DFT results

[SevenNet-0 (machine-learned potential)] WNbSe3Te [P3m1], v_Te⁰ defect, 24-atom simulation cell, with respect to the elemental phases (remark: doubtful: it includes the strain energy of another functional's geometry): formation energy E_f = 1.97 eV
[r2SCAN+rVV10] TaWMo2S8 [Pmm2], neutral Mo-on-S antisite (next to 2 Mo and 1 W), 24-atom cell, from the pure elements: formation energy E_f = 4.33 eV
[MACE-MPA-0 (machine-learned potential)] Zn2SiO4-II, Cu_i⁰ defect, 28-atom simulation cell, with respect to the elemental phases: formation energy E_f = 3.04 eV
[PET-OMAD-S (machine-learned potential)] Al3GaN3P [P3m1], v_N⁰ defect (next to 1 Al and 3 Ga), 32-atom simulation cell, with respect to the elemental phases: formation energy E_f = 3.17 eV
[SevenNet-l3i5 (machine-learned potential)] SnZnCu2S4 [I-4], Sn_S⁰ defect, 32-atom simulation cell, with respect to the elemental phases: formation energy E_f = 1.81 eV
[PET-OMat-S (machine-learned potential)] Al4InCuS8 [R3m], Cu_S⁰ defect (next to 2 Al, 1 Cu and 1 In), 28-atom simulation cell, with respect to the elemental phases: formation energy E_f = 2.79 eV
[r2SCAN+D3(BJ)] Mo3WS2Se6 [Cm], v_Se⁰ defect (site 5 of 6), 24-atom simulation cell, with respect to the elemental phases: formation energy E_f = 3.23 eV
[SevenNet-l3i5+D3(BJ) (machine-learned potential)] ZnCd2Se2Te [Cm], v_Cd⁰ defect (site 4 of 4), 36-atom simulation cell, with respect to the elemental phases: formation energy E_f = 1.82 eV
[DFT-PBE] PtTe [R-3m], Te_Pt⁰ defect, 28-site supercell, μ_Te at the Te-rich limit: formation energy E_f = 0.46 eV
[DFT-PBEsol] isoferroplatinum (FePt3), v_Pt⁰ defect, 32-site supercell, μ_Fe at the Fe-rich limit: formation energy E_f = 1.42 eV
[DFT-PBEsol] 4H-ZnS [P6_3mc], v_S⁰ defect (site 2 of 2), in-plane strain: +1.6% biaxial, plane: (0001), cell size: 32 atoms, μ_Zn at the Zn-rich limit: formation energy E_f = 2.20 eV
[r2SCAN+D3(BJ)] Sb4S3Te3, v_Te⁰ defect (6-fold site) in a sheet, 20-atom simulation cell, with respect to the elemental phases (remark: doubtful: it includes the strain energy of another functional's geometry): formation energy E_f = 1.16 eV
[DFT-PBEsol] cuprite Cu2O, O_i⁰ defect, 24-site supercell, μ_Cu at the Cu-rich limit: formation energy E_f = 1.16 eV
[DFT-PBEsol] In3GaSb4 [P-43m], neutral Sb vacancy, 32-atom cell, from the pure elements (remark: doubtful: it includes the strain energy of another functional's geometry): formation energy E_f = 2.53 eV
[PET-MAD-S 1.6 (machine-learned potential)] Ge2Sn [P-3m1], v_Ge⁰ defect (next to 4 Ge), 24-site supercell, μ_Sn at the Sn-rich limit: formation energy E_f = 2.45 eV
[DFT-PBEsol] AlGaPAs [R3m], As_Al⁰ defect, 28-atom simulation cell, with respect to the elemental phases: formation energy E_f = 2.53 eV